Calculated properties

At the r2SCAN+rVV10 level, polar orthorhombic (Pca21) Hf0.5Zr0.5O2 with Zn on 3.12% of the cation sites and W on 3.12% of the cation sites (stress-free, single Hf15Zr15ZnWO64 special quasirandom structure, collective polarization reversal through the nonpolar tetragonal intermediate) (remark: the tetragonal structure is no minimum here, so the path may pass by others) shows a mean anion–cation relative displacement of 0.563 Å and a mean effective charge of an anion over its switching displacement of -1.97 e. At the r2SCAN+rVV10 level, polar orthorhombic (Pca21) ZrO2 with Ce on 12.5% of the cation sites ((001)-oriented film at -2% epitaxial strain, biaxial, one Zr28Ce4O64 special quasirandom structure, uniform switching through the Pbcm phase, oxygen ions passing through the cation planes) shows a mean anion–cation relative displacement of 0.753 Å and a mean effective charge of an anion over its switching displacement of -1.98 e. According to r2SCAN+rVV10, polar orthorhombic (Pca21) HfO2 with Ti on 6.25% of the cation sites ((001) film at 0% biaxial strain, one quasi-random Hf30Ti2O64 cell, uniform polarization reversal with the polar and spacer layers swapping roles) has a mean anion–cation relative displacement of 0.566 Å and a mean effective charge of an anion over its switching displacement of -1.95 e. At the r2SCAN+rVV10 level, polar orthorhombic (Pca21) Hf0.5Zr0.5O2 with Al on 6.25% of the cation sites and Ta on 6.25% of the cation sites ((001) film at -2% biaxial strain, one quasi-random Hf14Zr14Al2Ta2O64 cell, uniform polarization reversal through the tetragonal structure) (remark: the tetragonal structure is distorted) shows a mean anion–cation relative displacement of 0.559 Å and a mean effective charge of an anion over its switching displacement of -2.04 e.